[r2SCAN-D4//ωB97X-D3(BJ)] the gas-phase dissociative electron attachment e⁻ + CdCl → Cd + Cl⁻ (remark: not checked against measurements): E_th (thermochemical, 0 K) = -1.45 eV
[r2SCAN on r2SCAN+rVV10 geometries] substrate-free Hf0.5Zr0.5O2 film with a thickness of 5 cation layers, cut parallel to the (111) plane of the polar Pca21 crystal, polar axis c, Hf and Zr in alternate planes, with 1 HCl taken up on each face per 45 Å² cell (remark: not checked against measurements): parent-crystal ΔE vs. bulk monoclinic (P21/c) = 54.6 meV per cation
[PBE0-D3(BJ)/SMD//B3LYP-D4] aqueous Si-N bond scission in SiF3-NH2 (a cluster representing silicon nitride) by HF in the presence of H3O⁺, 3 further explicit waters, etchant at 1 mol/L, its parts already together, associative path (remark: this method missed its lab check): ΔG(separated reactants → reactant complex) at 25 °C = 35.0 kJ/mol, first transition-state Gibbs energy referenced to infinitely separated reactants (silicon–fluorine bond formation and 2 hydrogen transfers, 25 °C) = 39.8 kJ/mol, relative Gibbs energy of intermediate 1 (adduct, 25 °C, separated reactants = 0) = -50.4 kJ/mol, Gibbs free energy of TS2 (Si–O bond formation) relative to the separated reactants at 25 °C = -43.3 kJ/mol, Gibbs free energy of the second intermediate (adduct) relative to the separated reactants at 25 °C = -60.6 kJ/mol, relative Gibbs energy of transition state 3 (Si-N cleavage and 2 H transfers, separated reactants = 0, 25 °C) = 15.1 kJ/mol
[PBEsol] polar orthorhombic HfO2 (space group 29) with cation-site Al at 12.5% and compensating O vacancies on 3.12% of the O sublattice, (001) film at -2% biaxial strain, one quasi-random Hf28Al4O62 cell, single domain, axis 1 the long one and 3 along the polarization as counted from fluorite (remark: not checked against measurements; a more distorted form of the stress-free polar phase is lower): piezoelectric modulus e33 = -1.71 C m⁻², piezoelectric modulus e31 = -1.37 C m⁻², piezoelectric modulus e32 = -1.65 C m⁻², piezoelectric modulus e15 = -0.07 C m⁻², piezoelectric modulus e24 = 0.55 C m⁻²
[r2SCAN+rVV10] La-substituted wurtzite Al0.67Sc0.33N (2.08% cation-site substitution), stress-free, one quasi-random Al31Sc16LaN48 cell: mass density ρ = 3.508 g/cm³, effective polar-mode frequency perpendicular to the c-axis = 593 cm-1, effective polar phonon frequency along the c axis = 476 cm-1
[r2SCAN+rVV10] freestanding (100)-oriented rutile SnO2 (P42/mnm) film 8 cation layers thick, bare (remark: the same calculation in HSE06 missed its lab check; the k-mesh can miss a band edge): mean bulk-based ionization potential (IP) of the top and bottom surfaces = 8.38 eV
[r²SCAN] TiSi (Pnma), interstitial B, most stable site, B next to 2 Si and 4 Ti: energy quantum of the softest of the three localised boron vibrations with the host held fixed = 52 meV, ħω_2 of B in the frozen host (ω_1 ≤ ω_2 ≤ ω_3) = 88 meV, ħω_max of the three B modes (fixed host) = 89 meV
[r²SCAN] elemental silicon (Fd-3m, no. 227), decohesion at a (111) layer of tin atoms substituting for silicon, 1.95 Sn per nm² or 1 per 4 primitive cells of the plane, neutral cell, cut between atomic planes 2.36 Å apart: cleavage stress σ at an opening of 0.25 Å (unrelaxed) = 16.3 GPa, cleavage stress σ at an opening of 0.45 Å (unrelaxed) = 20.6 GPa, cleavage stress σ at an opening of 0.61 Å (unrelaxed) = 21.3 GPa, cleavage stress σ at an opening of 0.65 Å (unrelaxed) = 21.2 GPa, cleavage stress σ at an opening of 0.9 Å (unrelaxed) = 19.7 GPa, cleavage stress σ at an opening of 1.4 Å (unrelaxed) = 13.3 GPa
[transition-state theory on optB88-vdW//r2SCAN+rVV10] hydroxylated monoclinic ZrO2 (-111) surface with a bridging OH density of 4.5 nm⁻², reaction O-H* + Ru(tmm)(CO)3 → O-Ru(CO)3(tmm·H)* (Ru(tmm)(CO)3 = tricarbonyl(trimethylenemethane)ruthenium) at a full inhibitor layer of butanal (bound by butanal + H* → C4H9O*; 3.0 per nm²), 1.33 nm² cell, gas at 10 Pa (remark: not checked against measurements; from a constrained structure, not a true saddle; the true top may be higher; with estimated vibrations): log10 of the surface reaction rate constant relative to the adsorbed state, k in s⁻¹, T = 250 °C = -1.3
[PBEsol] carbon (Fd-3m, no. 227), in compression along [100], other stresses relaxed: true compressive stress at 12% compression = 127.8 GPa, true compressive stress at 14% compression = 148.0 GPa, true compressive stress at 16% compression = 165.4 GPa, true compressive stress at 18% compression = 179.0 GPa, true compressive stress at 20% compression = 190.2 GPa, true compressive stress at 22% compression = 199.1 GPa
[r²SCAN] amorphous In-Ga-Zn oxide (In:Ga:Zn = 2:1:3), O atom (bonded to 1 In, 1 Ga and 1 Zn; 3.79 Å from the defect) at interstitial H (charge -1; as H on metal; nearest metals Ga at 1.6 Å, Ga at 2.0 Å, Zn at 2.6 Å, Zn at 3.1 Å and In at 3.3 Å) (remark: such values missed their lab check; a learned potential made the glass; usually not the lowest form at this charge): ¹⁷O C_Q = 4.77 MHz, quadrupole asymmetry parameter η = 0.37
[rev-vdW-DF2] reaction Ir(acac)3* → Ir(CH3C(O)CC(CH3)O)(acac)2* + H* on Ir(111) precovered with 7.4 Si per nm², 1.61 nm² cell, acac: acetylacetonate: d(C–H) at the transition state for the bond being cleaved = 1.66 Å, absolute value of the transition-state imaginary frequency, frozen slab = 1055 cm-1, net QTAIM charge on the adsorbate in the transition state = -1.77 e, ΔE_ZPE‡ for the forward reaction = -0.18 eV
[LAK on r2SCAN geometries] amorphous In-Ga-Zn oxide (In:Ga:Zn = 1:1:2), O atom (bonded to 2 In and 2 Ga at 1.87 to 2.50 Å), defect-free, quenched sample 1 (remark: such values missed their lab check; a learned potential made the glass): ¹⁷O C_Q = 3.86 MHz
[ωB97M-V//ωB97X-D3(BJ)] gaseous TiCl4(SMe2), name: tetrachloro(dimethyl sulfide)titanium: Ti 3d character of the excess-electron orbital in the relaxed anion = 76 %, Cl 3p character of the excess-electron orbital in the relaxed anion = 16 %, fraction of the excess-electron orbital not spanned by the occupied free-atom shells at the anion equilibrium geometry = 8 %, root-mean-square (RMS) radius of the orbital occupied by the extra electron in the geometry-optimized anion = 1.3 Å
[binary-encounter-Bethe (BEB) theory on Hartree-Fock orbitals with an ωB97M-V threshold] gaseous AuCl, name: gold monochloride (remark: not checked against measurements; its ionization threshold is unsure; Hartree-Fock's electronic state may differ from DFT's): total EI cross section (100 eV) = 9.25 Å², total EI cross section (200 eV) = 7.43 Å², total EI cross section (500 eV) = 4.43 Å², total EI cross section (1000 eV) = 2.70 Å²
[HSE06 ΔSCF on r2SCAN+rVV10 geometries] α-cristobalite SiO2(101) surface with 4.9 single silanol groups per nm², O atom (in Cl3HOW; bonded to H and W) of the adsorbed product of the step O-WCl4* + H2O → O-WCl3(OH)* + HCl (earlier: WCl5 binds at O-H and loses Cl as HCl), coverage 0.61 per nm² (remark: its lab check passed, but had no case like this; the product may have lower forms; less sure, as electrons probably drifted into a level that the hole pulls down): oxygen 1s ionisation energy referred to the adsorbate-free surface's vacuum level after calibration against a single measured line = 538.05 eV, O 1s BE shift from the substrate signal = 0.10 eV
[r2SCAN ΔSCF on r2SCAN+rVV10 geometries] clean cubic TaN(100) in a distorted geometry, C atom (bonded to 3 H and N; one of 4 alike) of intact adsorbed SiMe2(NMe2)2, coverage 0.65 per nm² (remark: not checked against measurements; the thin slab distorts; the surface is metastable, as it has a lower form; partly dissociated, with a bond stretched by over 18%; the slab is probably too thin, so it may be 0.4 eV off; the hole is probably overscreened in this small cell): ΔBE(C 1s) vs. C bonded to 3 H and N in Me2Si(NMe2)2(g) after adding Φ of the adsorbate-free surface = -1.47 eV, final-state (screening) part of the C 1s shift (relative to C bonded to 3 H and N in gaseous SiMe2(NMe2)2, after adding the adsorbate-free surface's work function) = -2.16 eV
[HSE06] a Ge vacancy near the interface of pseudomorphic Si0.5Ge0.5 on Si(001), 4.9 Å into the Si0.5Ge0.5 from interface 1, at a site bonded to 2 Ge + 2 Si (remark: one site in one model; shallow levels aren't counted): equilibrium charge state with E_F = E_VBM of Si0.5Ge0.5 = 0.00 e, thermodynamically stable charge state at E_F = E_CBM in Si0.5Ge0.5 = -2 e
[HSE06-D3(BJ)//r2SCAN+rVV10] amorphous Si3N4 surface with 4.3 NH2 nm⁻² and 4.3 NH nm⁻², (cyclopentadienyl)tris(dimethylamido)hafnium adsorbed on a full inhibitor layer of butylamine (bound by BuNH2 → C4H11N*; 1.7 per nm²), less one molecule per cell,, 1.16 nm² cell (remark: not checked against measurements; one patch of a glass that a learned potential made; the slab has a lower form): adsorption energy of the intact molecule, negative when bound = -1.27 eV
[r2SCAN+rVV10] a vacancy of Al paired with O in place of N at the 180° domain wall on (10-10) in wurtzite AlN, the zigzag inversion boundary IDB*, charge -2, defect at (0.333, 0.667, 0) and (-0.333, 0.333, 0) of the non-polar parent's cell, one defect per 93 Å² of wall (remark: not checked against measurements; uncorrected for its images' field, which can attract the wall): defect–domain-wall binding energy (positive = attractive) = 0.637 eV, energy difference between the two domains (absolute value) = 0.000 eV
[RPBE//rev-vdW-DF2] BH2I adsorbed on Mo(321) (remark: the same calculation in rev-vdW-DF2 missed its lab check on binding energies): free energy of adsorption with harmonic vibrational contributions at 200 °C and 10 Pa = -1.09 eV, free energy of adsorption with harmonic vibrational contributions at 300 °C and 10 Pa = -0.84 eV, free energy of adsorption with harmonic vibrational contributions at 400 °C and 10 Pa = -0.58 eV
[CCSD(T)//ωB97X-D3(BJ)] gaseous Ti(SH)3, name: tris(sulfanyl)titanium (remark: not checked against measurements; a large triples correction): VIE = 7.95 eV, adiabatic IE = 7.61 eV
[scalar-relativistic PBE0] single gas-phase pair of neutral Co and Y atoms, lowest electronic state found, spin-unrestricted (remark: unlike r2SCAN's): N_α − N_β at R = 2 Å = 2
[B2GP-PLYP-D3(BJ)//ωB97X-D3(BJ)] WCl3Br + Br⁺ + 2e⁻ channel in the electron ionization of gas-phase WCl3Br2 (remark: not checked against measurements): E_th (thermochemical, 0 K) = 13.98 eV
[rev-vdW-DF2] CH3N(C)CH2 adsorbed on the Rh (111) facet (remark: this method missed its lab check): formation energy taking CH4(g), NH3(g) and H2(g) as reference states = 2.81 eV
[r2SCAN-D4//ωB97X-D3(BJ)] the gas-phase dissociation SiH3(NMe2) → SiH3 + NMe2 (remark: not checked against measurements): bond dissociation energy at 0 K = 3.44 eV
[PBEsol + Boltzmann transport with a constant mean free path] α-PdBi2, r2SCAN structure, axes b < c < a (remark: not checked against measurements): transverse Lorentz-force magnetoresistance Δρ/ρ (mean over three axes, B × MFP = 100 T nm) = 3.5 %, transverse Lorentz-force magnetoresistance Δρ/ρ (mean over three axes, B × MFP = 1000 T nm) = 69 %, orbital contribution to the longitudinal magnetoresistance at Bλ = 100 T nm, averaged over x, y and z = 1.8 %, orbital contribution to the longitudinal magnetoresistance at Bλ = 1000 T nm, averaged over x, y and z = 33 %
[HSE06 (relaxed in HSE06)] an interstitial N2 molecule in amorphous In-Ga-Zn oxide (In:Ga:Zn = 3:2:1), Fermi level at the conduction band minimum, against N2 gas (remark: a learned potential made the glass; not checked against measurements; without dispersion): standard deviation of the formation energy across sites adjacent to voids in charge state 0 = 0.46 eV
[HSE06] 4H-SiC (P63mc), La on Si's site, on the 2a site with 4 C neighbours at a mean 1.88 Å (remark: less sure for a partly filled d or f shell; the host's gap may be too narrow; not checked against measurements): (+/0) level relative to the valence band maximum = 0.58 eV, (+/0) level's depth below the conduction band minimum = 2.56 eV, (0/-) level relative to the valence band maximum = 1.07 eV, (0/-) level's depth below the conduction band minimum = 2.07 eV
[r²SCAN] indium gallium zinc oxide (P2/m, no. 10), Al_Zn defect, Ga and Zn ordered in rows, charge +1, Cs symmetry, local vibrational mode: the highest of 2 (remark: may lie within the host's longitudinal optical band): fraction of the mode's kinetic energy on an O atom 1.79 Å from the defect's Al (larger fraction of 2 such atoms) = 0.32, fraction of the mode's kinetic energy localized on the defect's Al atom = 0.30, mode kinetic energy fraction on O at 1.79 Å from the defect Al atom (lower value of 2 such neighbors) = 0.21
[r²SCAN] am-Ga2O3, Ga atom (bonded to 5 O; 3.44 Å from the defect) at interstitial H (charge -1; as H on metal; nearest metals Ga at 1.5 Å, Ga at 2.9 Å, Ga at 2.9 Å, Ga at 3.0 Å and Ga at 3.0 Å) (remark: such values missed their lab check; a learned potential made the glass; usually not the lowest form at this charge; includes a lasting rearrangement of the glass): ⁷¹Ga quadrupole coupling constant (C_Q) = -23.8 MHz, quadrupole asymmetry parameter η = 0.22
[r2SCAN-D4//ωB97X-D3(BJ)] the gas-phase dissociative electron attachment e⁻ + AlMe2(acac) → AlMe(acac) + CH3⁻, acac: acetylacetonato (remark: not checked against measurements): E_th (thermochemical, 0 K) = 3.61 eV